DFT results

amorphous In-Ga-Zn oxide (In:Ga:Zn = 1:1:4), Zn atom (neighbours O at 1.90, 2.00, 2.01, 2.10 and 2.49 Å; nearest metal Zn at 2.77 Å; 4.0 Å from the defect) at an O vacancy (charge +1; the missing O was bonded to 2 Ga and 1 Zn; nearest metals Ga at 1.6 Å, Zn at 1.8 Å, Ga at 2.0 Å, Ga at 3.3 Å and Ga at 3.4 Å) / DFT-r2SCAN (remark: not checked against measurements; a learned potential made the glass; it may ionize in a larger cell; the isotropic part lacks core polarization; this form is never the stable one in HSE06) / isotropic ⁶⁷Zn hyperfine coupling: 23.5 MHz / principal ⁶⁷Zn hyperfine value (smallest in size): 22.7 MHz / principal ⁶⁷Zn hyperfine value (middle in size): 22.9 MHz / principal ⁶⁷Zn hyperfine value (largest in size): 24.8 MHz
α-cristobalite SiO2(101) with 4.9 single silanols per nm², surface O atom (bonded to Si, and to Si of the adsorbate; 0.4 Å below the adsorbate-free surface's top heavy atom) beside the adsorbed product of the step O-SiCl3* + H2O → O-SiCl2(OH)* + HCl (earlier: SiCl4 binds at O-H and loses Cl as HCl), coverage 0.61 per nm² / HSE06 ΔSCF on r2SCAN+rVV10 geometries (remark: its lab check passed, but had no case like this; the product may have lower forms) / core-level O 1s binding energy (from the vacuum level of the adsorbate-free surface, calibrated to one measured line): 538.14 eV / core-level O 1s binding-energy shift (relative to the substrate's own line): 0.19 eV
gaseous BaF⁻, anion of: barium monofluoride / ωB97M-V//ωB97X-D3(BJ) / ground-state spin multiplicity: 1
slab model of the monoclinic ZrO2 (010) surface (P21/c, free-standing, 6 cation layers), under +3% biaxial strain, clean surfaces / LDA on r2SCAN+rVV10 geometries (remark: not checked against measurements) / surface energy (mean of both faces, relative to the equally strained crystal): 1.94 J/m2 / energy relative to the bulk monoclinic (P21/c) phase without strain: 656.6 meV per cation / energy of the equally strained crystal that it was cut from relative to the bulk monoclinic (P21/c) phase without strain: 82.1 meV per cation / magnitude of the difference between its faces' vacuum levels: 0.00 eV
gas-phase reaction RuCp2 + SiF(OSiH3)3 → RuCpF + Si(OSiH3)3(cyclo[CHCHCHCHCH]), second reactant: a molecular model of a fluoride; surface modeled: silica / PBE0-D3(BJ)//ωB97X-D3(BJ) (remark: not checked against measurements) / transition-state enthalpy at 298 K (relative to the separated reactants, singlet path, step 2 of 2): 228.9 kJ/mol
second transition state in the aqueous cleavage of the Si-Si bond of SiH(OH)2-SiH3 (a cluster model of silicon) by HF2⁻, 3 further explicit waters, etchant at 1 mol/L, associative path; at this point: Si-Si breaks / B3LYP-D4/C-PCM / Si-Si distance (bond to the leaving group): 3.188 Å / magnitude of the imaginary frequency: 119 cm-1
initially clean anatase TiO2(101) after adsorption of 1.7 HF/nm², reaction HF(g) → HF(surface, split or whole), periodic surface cell, 1.16 nm² in area / RPBE//r2SCAN+rVV10 (remark: not checked against measurements) / mean reaction energy (from zero up to this coverage): -0.73 eV / mean reaction energy (from 0.9 per nm² up to this coverage): -0.76 eV
amorphous multicomponent oxide with In, Ga and Zn cations in a mole ratio of 5:1:6, In atom (with a share of the trapped electrons; neighbours O at 2.16, 2.23 and 2.25 Å; nearest metal Zn at 2.83 Å; 2.78 Å from the defect) at interstitial H (charge -1; as a hydroxyl; nearest metals Zn at 2.4 Å, Ga at 2.5 Å, Zn at 2.6 Å, In at 2.8 Å and In at 3.0 Å) / HSE06 on r2SCAN geometries (remark: such values missed their lab check, which had only other elements; a learned potential made the glass; it may ionize in a larger cell; metals trap two of the electrons, and in HSE06 such forms are almost never as stable as charge +1) / quadrupole coupling C_Q of ¹¹⁵In: -283 MHz / field-gradient asymmetry η: 0.71
a-InGaZnO4 at a low density of 5.53 g/cm³, H atom (neighbours Ga at 1.62 Å (which has 3 O), In at 2.10 Å (4 O); nearest O at 2.60 and 2.69 Å) at an O vacancy holding one H (charge 0; as H on metal; the missing O was bonded to 2 In and 1 Ga; nearest metals In at 1.9 Å, Ga at 2.0 Å, In at 2.2 Å, Zn at 3.9 Å and Zn at 3.9 Å) / LAK on r2SCAN geometries (remark: a learned potential made the glass; this form is never the stable one in HSE06) / net s spin on the atom (in its PAW sphere): 0.021 electrons
m-HfO2, substitutional Au on the Hf site (Au_Hf), charge -3, atom: O with 2 Hf at 1.99 to 2.17 Å, 1 Au at 2.01 Å and 2 O at 2.42 to 2.58 Å, 2.0 Å from the defect / DFT-r2SCAN / Bader charge of O (ground state): -1.14 e / change in the Bader charge of O (from the perfect crystal): 0.15 e
a single W adatom at a close-packed step of Mo(110) / r2SCAN+rVV10 (remark: the slab's magnetism may be an artefact) / distance to the nearest Mo atom (at the step's foot): 2.39 Å / Bader charge (at the step's foot): -0.25 e / magnitude of its Hirshfeld spin moment (at the step's foot): 0.00 μB
cubic Cu (space group Fm-3m, no. 225), Rh_Cu + O_i defect complex, 108 atoms in the defect-free supercell / RPBE on rescaled r2SCAN geometries (remark: not checked against measurements) / binding energy (of the most stable configuration found, positive if they attract): 0.001 eV